Computed values

## orthorhombic Mg<sub>2</sub>Al<sub>2</sub>O<sub>5</sub> in Ima2, (110) surface plane
r2SCAN+rVV10 results
remark: perhaps lowered by a distortion
surface energy σ: 1.9 J m-2

## cubic TaNb<sub>6</sub>Sb in Pm-3, (210) surface plane
r2SCAN results
surface energy σ: 2.4 J m-2

## half-Heusler LiMgAs, (331) surface plane
r2SCAN+rVV10 results
surface energy σ: 0.8 J m-2

## triclinic ordered Hf<sub>0.125</sub>Ti<sub>0.875</sub>O<sub>2</sub> in P1, (01-2) surface plane
r2SCAN results
surface energy σ: 1.1 J m-2

## monoclinic PtGe<sub>2</sub>Si<sub>21</sub>O<sub>48</sub> in C2, (010) surface plane
r2SCAN results
remark: may be polar
surface energy σ: 1.8 J m-2

## cubic Cs<sub>2</sub>Ba<sub>2</sub>(CO<sub>3</sub>)<sub>3</sub> in I2<sub>1</sub>3, (100) surface plane
r2SCAN+rVV10 results
surface energy σ: 0.5 J m-2

## MgO2 in Pa-3, (100) surface
r2SCAN results
surface energy σ: 1.0 J m-2

## orthorhombic BaCu<sub>2</sub>S<sub>2</sub>, (210) surface plane
r2SCAN+rVV10 results
surface energy σ: 0.7 J m-2

## CsSrAsTe3 in P21/c, (111) surface
r2SCAN+rVV10 results
surface energy σ: 0.3 J m-2

## Mn5Al in P2/m, (11-1) surface
r2SCAN results
remark: perhaps lowered by a distortion
surface energy σ: 1.6 J m-2

## hexagonal TlVCl<sub>3</sub> in P6<sub>3</sub>/mmc, (21-30) surface plane
r2SCAN+rVV10 results
surface energy σ: 0.2 J m-2

## orthorhombic Ca<sub>2</sub>PtN<sub>2</sub> in Immm, (101) surface plane
r2SCAN results
surface energy σ: 0.9 J m-2